Simulation summary

Within HSE06-D3(BJ)//r2SCAN+rVV10, the reaction HfBr* + F* + SiBr4(g) → HfBr2* + SiFBr3(g) at a top Hf atom (originally bonded to already come out onto the surface, 6.3 Å from its site, and has 6 F) on fluorinated monoclinic HfO2(-111), with 18.3 F per nm² (in a rebuilt form of the surface, 1.31 nm² cell) (remark: not checked against measurements; the surface has many rebuilt forms, and lower ones may exist; the surface is metastable, as it has a lower form) is found to have a reaction energy for uptake of the ligand of -0.29 eV. The reaction Ga* + THF(g) → Ga(THF)* at a top Ga atom (originally bonded to 3 F and 2 O) on fluorinated β-Ga2O3(010) with 11.6 F/nm² (1.37 nm² surface cell) was studied in HSE06-D3(BJ)//r2SCAN+rVV10 (remark: not checked against measurements; the surface is metastable, as it has a lower form), where its reaction energy for uptake of the ligand equals -1.72 eV. The reaction Mg(PMe3)* + PMe3(g) → Mg(PMe3)2* at a top Mg atom (originally bonded to 5 Cl) on MgCl2(10-14) (1.56 nm² surface cell) was studied in ωB97M-V//r2SCAN+rVV10 (remark: not checked against measurements; a state may be metastable), where its reaction energy for uptake of the ligand equals -0.28 eV. Within r2SCAN+rVV10, the reaction Zr(CO)* + CO(g) → Zr(CO)2* at a top Zr atom (originally bonded to 6 F) on β-ZrF4 (100) surface (1.54 nm² surface cell) (remark: not checked against measurements) is found to have a reaction energy for uptake of the ligand of -0.39 eV. Within HSE06-D3(BJ)//r2SCAN+rVV10, the reaction Si* + F* + SiH4(g) → SiH* + SiH3F(g) at a top Si atom (originally bonded to 3 O and 1 F) on crystalline SiO2 in the α-cristobalite form, (101) face, with 4.9 F atoms/nm² (1.63 nm² surface cell) (remark: not checked against measurements) is found to have a reaction energy for uptake of the ligand of 0.27 eV. The reaction Rh(HCOO)2* + HCOOH(g) → Rh(HCOO)3* + 0.5 H2(g) at the added Rh atom (originally bonded to 3 Rh) on Rh(111) with an adatom (1.55 nm² cell) was studied in r2SCAN+rVV10 (remark: not checked against measurements; a state may be metastable; its electronic state is in doubt; r2SCAN+rVV10's magnetism here may be an artefact), where its reaction energy for uptake of the ligand equals -0.88 eV. The reaction Al(acac)2* + F* + Hacac(g) → Al(acac)3* + HF(g) at a top Al atom (originally bonded to 2 O and 2 F) on amorphous Al2O3 surface with an F coverage of 7.2 nm⁻² (1.11 nm² surface cell) was studied in ωB97M-V//r2SCAN+rVV10 (remark: not checked against measurements; a state may be metastable; crowded by its periodic images; one patch of a glass that a learned potential made; the surface is metastable, as it has a lower form), where its reaction energy for uptake of the ligand equals 0.44 eV. Within rev-vdW-DF2//r2SCAN+rVV10, the reaction Hf(NMe3)* + NMe3(g) → Hf(NMe3)2* at a top Hf atom (originally bonded to 4 O and 3 Cl) on chlorinated monoclinic HfO2(-111), with 9.2 Cl per nm² (1.31 nm² cell) (remark: not checked against measurements; a state may be metastable; includes the strain of a crowded layer; may include a rearrangement of the surface) is found to have a reaction energy for uptake of the ligand of -0.57 eV.